Calculated properties

MACE-MPA-0+D3(BJ) (machine-learned potential) run on Ca1 I6 Mg2 in C2/m, no. 12 finished: minimum optical phonon frequency ω_min at the Γ point (imaginary modes negative) = 39.13 cm^-1
GGA-PBEsol run on Ag1 Co2 Li1 O4 (010) surface in C2/m, no. 12, 5.7-Å-thick slab finished: mean nearest-neighbor separation = 1.892 Å, height difference between the highest and lowest nuclei in the film = 4.835 Å, min. internuclear distance = 1.823 Å
DFT-LDA run on S4 Sn1 Zr1, freestanding sheet (remark: doubtful: the gap is so narrow that the bands may be crossed or inverted) finished: calculated bandgap = 0.14 eV
GGA-PBE run on Cd3 Hg2 S3 Se2 in R3m, no. 160, iodine-for-sulfur substitution (next to 4 Cd), 1/12 substitution finished: unit-cell edge length a = 4.328 Å, c-axis lattice parameter = 52.90 Å, average distance from the impurity site to the 4 nearest atoms = 3.013 Å, relative change in volume per atom = 2.812 %
PET-OMat-S (machine-learned potential) run on cubic Laves phase SrPt2, zirconium-for-strontium substitution, 1/8 substitution finished: substitution energy = 0.95 eV
HSE06 hybrid DFT run on TaVO5 in P21/m, N substituting for O (site 2 of 5), 5% N finished: calculated maximum gap around the Fermi energy = 1.431 eV, calculated HOMO-LUMO gap = 1.431 eV, net spin magnetic moment per cell = 1 μ_B, maximum local spin moment = 0.544 μ_B
PW91 run on C, lithium at a substitutional site in a sheet, 1/32 substitution (remark: doubtful: the moment doesn't fit the electron count, so bands are partly filled on this k-mesh) finished: net spin magnetic moment per cell = 2.556 μ_B, maximum local spin moment = 0.246 μ_B
r2SCAN+rVV10 run on Co3Sn2S2 in R-3m, neutral S-on-Co antisite, 28-atom cell finished: mean density of states in a window of roughly ±0.4 eV centred on EF = 0.325 states/eV per atom, spin polarization near the Fermi level = 50.44 %, net spin magnetic moment per cell = 5.029 μ_B, maximum local spin moment = 0.746 μ_B